DFT results

r2SCAN+U+rVV10 predicts that PbMnInBr5 [C2/c] has a mean Bader basin volume (Pb) of 25.5 Å³, a mean Bader basin volume (Mn) of 15.3 Å³, a mean Bader basin volume (In) of 33.7 Å³ and a mean Bader basin volume (Br) of 41.1 Å³. r2SCAN+rVV10 predicts that RuOF2 [Immm] has an elastic constant (C44) of 12.4 GPa, an elastic constant (C55) of 17.1 GPa and an elastic constant (C66) of 50.5 GPa. hybrid DFT (HSE06) gives La3BeVS7 [P6_3] a calculated least direct gap of 1.21 eV. DFT (r2SCAN) gives CaIn2Te4 [I4/m] a r2SCAN gap without the coupling of 1.32 eV. DFT (r2SCAN) predicts that Zr5BiP2 [I4/mcm] has a volume of 19.9 Å³ per atom. DFT (r2SCAN) gives VMo2Rh3 [Cmmm] a colour CIELAB (L*) of 85, a colour CIELAB (a*) of 1, a colour CIELAB (b*) of 0.00 and a colour CIELAB (C*) of 1. DFT (r2SCAN) predicts that Ca2IrPtGe4 [Amm2] has a mean interband ε2 from 800 to 2500 nm of 24. DFT (r2SCAN) gives YPd9Sn2 [P4/mmm] a states at the Fermi level per eV per atom of its element (Y 4d) of 0.16, a states at the Fermi level per eV per atom of its element (Pd 4d) of 0.096, a states at the Fermi level per eV per atom of its element (Sn 5s) of 0.020 and a states at the Fermi level per eV per atom of its element (Sn 5p) of 0.16. r2SCAN+rVV10 gives K4P21I [Cmcm] a shear modulus of 13.0 GPa, a Young's modulus of 32.5 GPa, a Poisson ratio of 0.25, a density of 2.29 g/cm³, a hydrostatic bulk modulus of 18.4 GPa and a universal anisotropy index of 2.6. DFT (r2SCAN) gives TlPmMo2O8 [P4/nnc] an electron mass (in the ab plane) of 1.5 m_e and an electron mass (along c) of 1.6 m_e. r2SCAN+rVV10 shifted to the HSE06 gap predicts that RbLi2ScBr6 [R-3] has an onset of direct absorption at 1 per μm of 4.75 eV, a calculated onset above band gap of 0.09 eV, an onset of direct absorption at 10 per μm of 4.85 eV, a direct absorption at 589 nm of 0.00 per μm and an efficiency of an ideal solar cell 0.5 μm thick by direct absorption of 0.0 %. DFT (r2SCAN) predicts that MgCdS2 [Pna2_1] has an elastic constant (C11) of 86.7 GPa, an elastic constant (C12) of 50.2 GPa, an elastic constant (C13) of 43.3 GPa, an elastic constant (C22) of 86.3 GPa, an elastic constant (C23) of 43.3 GPa and an elastic constant (C33) of 93.0 GPa.